r2SCAN gives LiGaSiO<sub>4</sub> (space group I-4) a mass density of 3.39 g/cm^3.